Computed values

We ran MACE-MPA-0+D3(BJ) (machine-learned potential) on ordered Ba0.75Sr0.25O2 (Immm) and found that its G_VRH is 32.02 GPa, its polycrystalline Young's modulus (Hill) is 85.46 GPa, its max. Γ phonon freq. (computed cell) is 922.1 cm-1, its ν_H is 0.334, its longitudinal wave speed c_L in a polycrystal is 4.944 km/s and its v_t (polycrystal) is 2.466 km/s.
We ran MACE-MPA-0 (machine-learned potential) on LaLuCu2O2Te2 (P4mm) and found that its G_VRH is 15.82 GPa, its polycrystalline Young's modulus (Hill) is 44.15 GPa, its elastic stiffness constant C11 is 134.6 GPa, its elastic stiffness constant C12 is 37.42 GPa, its elastic stiffness constant C13 is 49.83 GPa and its elastic stiffness constant C33 is 93.02 GPa.
We ran DFT-r2SCAN on MgAs2 (I4122) and found that its G_VRH is 20.56 GPa, its polycrystalline Young's modulus (Hill) is 53.21 GPa, its elastic stiffness constant C11 is 52.58 GPa, its elastic stiffness constant C12 is 39.35 GPa, its elastic stiffness constant C13 is 29.50 GPa and its elastic stiffness constant C33 is 90.57 GPa.
When Sc4Fe3RuIn4 (Imm2) is calculated with PET-OMat-S (machine-learned potential), the G_VRH is 44.15 GPa, the polycrystalline Young's modulus (Hill) is 114.8 GPa, the max. Γ phonon freq. (computed cell) is 274.4 cm-1, the mixing energy relative to ScRuIn and ScFeIn in the I4mm structure is 9.378 meV/atom, the ν_H is 0.300 and the longitudinal wave speed c_L in a polycrystal is 4.686 km/s.
When LaAl2Si2 (P-3m1) is calculated with PET-OMAD-S (machine-learned potential), the G_VRH is 22.79 GPa, the polycrystalline Young's modulus (Hill) is 62.06 GPa, the elastic stiffness constant C11 is 107.7 GPa, the elastic stiffness constant C12 is 62.91 GPa, the elastic stiffness constant C13 is 58.95 GPa and the elastic stiffness constant C33 is 97.29 GPa.
We ran rVV10 on Se5S3 (P1) and found that its G_VRH is 7.05 GPa, its polycrystalline Young's modulus (Hill) is 18.57 GPa, its max. Γ phonon freq. (computed cell) is 387.0 cm-1, its mixing enthalpy (reference states: S and Se, both in space group C2221) is 22.38 meV/atom and its ν_H is 0.317.
We ran DFT-r2SCAN on CuGaSTe (I212121) and found that its G_VRH is 31.43 GPa, its polycrystalline Young's modulus (Hill) is 81.54 GPa, its ν_H is 0.297, its longitudinal wave speed c_L in a polycrystal is 4.513 km/s and its v_t (polycrystal) is 2.425 km/s.
When ordered Sc0.5In0.5N (R-3m) is calculated with PET-OMAD-S (machine-learned potential), the G_VRH is 113.1 GPa, the polycrystalline Young's modulus (Hill) is 281.6 GPa, the elastic stiffness constant C11 is 358.4 GPa, the elastic stiffness constant C12 is 108.5 GPa, the elastic stiffness constant C13 is 94.50 GPa and the elastic stiffness constant C33 is 346.1 GPa.
When CaIn2O4 (P21/m) is calculated with MACE-MPA-0 (machine-learned potential), the G_VRH is 38.67 GPa, the polycrystalline Young's modulus (Hill) is 101.3 GPa, the ν_H is 0.309, the longitudinal wave speed c_L in a polycrystal is 5.117 km/s, the v_t (polycrystal) is 2.688 km/s and the θ_D^el is 364.6 K.
We ran MACE-MPA-0 (machine-learned potential) on MoMnIrNi (Pmmm) and found that its G_VRH is 123.9 GPa, its polycrystalline Young's modulus (Hill) is 316.8 GPa, its ν_H is 0.278, its longitudinal wave speed c_L in a polycrystal is 5.643 km/s, its v_t (polycrystal) is 3.127 km/s and its θ_D^el is 439.2 K.
When Zr3Si5 (P-62m) is calculated with MACE-MPA-0 (machine-learned potential), the G_VRH is 88.29 GPa, the polycrystalline Young's modulus (Hill) is 220.6 GPa, the elastic stiffness constant C11 is 240.5 GPa, the elastic stiffness constant C12 is 90.83 GPa, the elastic stiffness constant C13 is 95.62 GPa and the elastic stiffness constant C33 is 279.2 GPa.
When BaSn3Te4 (Pm-3m) is calculated with DFT (LDA), the G_VRH is 21.94 GPa, the polycrystalline Young's modulus (Hill) is 56.77 GPa, the max. Γ phonon freq. (computed cell) is 164.3 cm-1, the ν_H is 0.294, the longitudinal wave speed c_L in a polycrystal is 3.470 km/s and the v_t (polycrystal) is 1.875 km/s.
We ran PET-OMat-S (machine-learned potential) on HfTiSi (I4/mmm) and found that its G_VRH is 70.37 GPa, its polycrystalline Young's modulus (Hill) is 179.6 GPa, its elastic stiffness constant C11 is 184.7 GPa, its elastic stiffness constant C12 is 120.5 GPa, its elastic stiffness constant C13 is 82.81 GPa and its elastic stiffness constant C33 is 263.4 GPa.
When ScInAl2N4 (I-4) is calculated with DFT-PBEsol, the G_VRH is 70.73 GPa, the polycrystalline Young's modulus (Hill) is 186.2 GPa, the elastic stiffness constant C11 is 232.1 GPa, the elastic stiffness constant C12 is 140.2 GPa and the elastic stiffness constant C13 is 143.9 GPa.
We ran PET-OMat-S (machine-learned potential) on NbNiSn (P63/mmc) and found that its G_VRH is 59.41 GPa, its polycrystalline Young's modulus (Hill) is 157.6 GPa, its elastic stiffness constant C11 is 233.3 GPa, its elastic stiffness constant C12 is 136.0 GPa, its elastic stiffness constant C13 is 104.5 GPa and its elastic stiffness constant C33 is 211.8 GPa.
When Li2Al2SSe3 (C2) is calculated with PET-OMAD-S+D3(BJ) (machine-learned potential), the G_VRH is 17.18 GPa, the polycrystalline Young's modulus (Hill) is 45.65 GPa, the ν_H is 0.328, the longitudinal wave speed c_L in a polycrystal is 4.503 km/s, the v_t (polycrystal) is 2.276 km/s and the θ_D^el is 275.0 K.
We ran MACE-MPA-0 (machine-learned potential) on SrAg2Cu (R3m) and found that its G_VRH is 15.81 GPa, its polycrystalline Young's modulus (Hill) is 41.74 GPa, its elastic stiffness constant C11 is 78.11 GPa, its elastic stiffness constant C12 is 38.53 GPa, its elastic stiffness constant C13 is 20.63 GPa and its elastic stiffness constant C33 is 49.20 GPa.
We ran SevenNet-0 (machine-learned potential) on AgInS2O8 (C2/m) and found that its G_VRH is 15.44 GPa, its polycrystalline Young's modulus (Hill) is 39.61 GPa, its ν_H is 0.283, its longitudinal wave speed c_L in a polycrystal is 3.588 km/s, its v_t (polycrystal) is 1.974 km/s and its θ_D^el is 268.7 K.
We ran SevenNet-l3i5 (machine-learned potential) on ZrTiZn (P4/mmm) and found that its G_VRH is 32.63 GPa, its polycrystalline Young's modulus (Hill) is 88.44 GPa, its elastic stiffness constant C11 is 133.8 GPa, its elastic stiffness constant C12 is 87.69 GPa, its elastic stiffness constant C13 is 89.78 GPa and its elastic stiffness constant C33 is 116.2 GPa.
When CdIn2GeAs4 (I-42m) is calculated with DFT (LDA), the G_VRH is 29.22 GPa, the polycrystalline Young's modulus (Hill) is 75.74 GPa, the elastic stiffness constant C11 is 89.23 GPa, the elastic stiffness constant C12 is 48.69 GPa, the elastic stiffness constant C13 is 49.33 GPa and the elastic stiffness constant C33 is 84.33 GPa.
When Ti8LiPtCu2 (C2/m) is calculated with MACE-MPA-0 (machine-learned potential), the G_VRH is 52.21 GPa, the polycrystalline Young's modulus (Hill) is 137.9 GPa, the max. Γ phonon freq. (computed cell) is 381.4 cm-1, the mixing energy relative to Ti4LiCu and Ti4PtCu in the Cmmm structure is 6.567 meV/atom, the ν_H is 0.321 and the longitudinal wave speed c_L in a polycrystal is 5.574 km/s.
We ran DFT-PBEsol on Lu2MoO6 (I-42m) and found that its G_VRH is 45.99 GPa, its polycrystalline Young's modulus (Hill) is 124.5 GPa, its elastic stiffness constant C11 is 177.3 GPa, its elastic stiffness constant C12 is 125.4 GPa and its elastic stiffness constant C13 is 110.4 GPa.
We ran PET-OMat-S (machine-learned potential) on LiAlS2 (I-42d) and found that its G_VRH is 24.07 GPa, its polycrystalline Young's modulus (Hill) is 61.42 GPa, its elastic stiffness constant C11 is 67.96 GPa, its elastic stiffness constant C12 is 28.88 GPa, its elastic stiffness constant C13 is 38.34 GPa and its elastic stiffness constant C33 is 64.97 GPa.
When AgBiTe2 (R-3m) is calculated with PET-OMAD-S (machine-learned potential), the G_VRH is 18.17 GPa, the polycrystalline Young's modulus (Hill) is 48.67 GPa, the elastic stiffness constant C11 is 77.01 GPa, the elastic stiffness constant C12 is 35.36 GPa, the elastic stiffness constant C13 is 42.94 GPa and the elastic stiffness constant C33 is 58.73 GPa.
We ran PET-MAD-S 1.6 (machine-learned potential) on WNbSi (Pmmn) (remark: doubtful: it relaxed to a cell whose proportions differ from the given one's by over 8%) and found that its G_VRH is 107.0 GPa, its polycrystalline Young's modulus (Hill) is 276.0 GPa, its ν_H is 0.290, its longitudinal wave speed c_L in a polycrystal is 5.790 km/s, its v_t (polycrystal) is 3.148 km/s and its θ_D^el is 418.1 K.
We ran MACE-MPA-0 (machine-learned potential) on Sc3Ir2Ag (Cmmm) and found that its G_VRH is 44.04 GPa, its polycrystalline Young's modulus (Hill) is 118.0 GPa, its ν_H is 0.340, its longitudinal wave speed c_L in a polycrystal is 4.304 km/s, its v_t (polycrystal) is 2.118 km/s and its θ_D^el is 271.8 K.
When Au3GaAlSb5 (R3m) is calculated with PET-OMAD-S (machine-learned potential), the G_VRH is 7.09 GPa, the polycrystalline Young's modulus (Hill) is 20.42 GPa, the elastic stiffness constant C11 is 70.51 GPa, the elastic stiffness constant C12 is 43.21 GPa, the elastic stiffness constant C13 is 56.23 GPa and the elastic stiffness constant C33 is 75.61 GPa.
We ran DFT-PBEsol on Hg6SSe5 (P3m1) and found that its G_VRH is 14.04 GPa, its polycrystalline Young's modulus (Hill) is 38.65 GPa, its elastic stiffness constant C11 is 71.98 GPa, its elastic stiffness constant C12 is 46.05 GPa, its elastic stiffness constant C13 is 37.48 GPa and its elastic stiffness constant C33 is 83.82 GPa.
We ran DFT-r2SCAN on γ-MgH2 (Pbcn) (input symmetry: Pca21, No. 29) and found that its G_VRH is 37.05 GPa, its polycrystalline Young's modulus (Hill) is 89.77 GPa, its total energy with respect to the rutile-type structure is 2.14 meV/atom, its ν_H is 0.212 and its longitudinal wave speed c_L in a polycrystal is 8.254 km/s.
When Hg3STe2 (P63mc) is calculated with PET-OMAD-S (machine-learned potential), the G_VRH is 11.89 GPa, the polycrystalline Young's modulus (Hill) is 32.70 GPa, the elastic stiffness constant C11 is 59.33 GPa, the elastic stiffness constant C12 is 38.30 GPa, the elastic stiffness constant C13 is 31.44 GPa and the elastic stiffness constant C33 is 73.60 GPa.
When SrLa2InN (P4/mmm) is calculated with PET-OMat-S (machine-learned potential), the G_VRH is 35.66 GPa, the polycrystalline Young's modulus (Hill) is 87.45 GPa, the elastic stiffness constant C11 is 106.0 GPa, the elastic stiffness constant C12 is 39.23 GPa, the elastic stiffness constant C13 is 27.61 GPa and the elastic stiffness constant C33 is 83.99 GPa.
When LiZnAs (F-43m) (with the lattice vectors of LiZnP) is calculated with DFT-PBEsol, the G_VRH is 53.41 GPa, the polycrystalline Young's modulus (Hill) is 135.5 GPa, the elastic stiffness constant C11 is 152.8 GPa, the elastic stiffness constant C12 is 70.06 GPa and the elastic stiffness constant C44 is 63.39 GPa.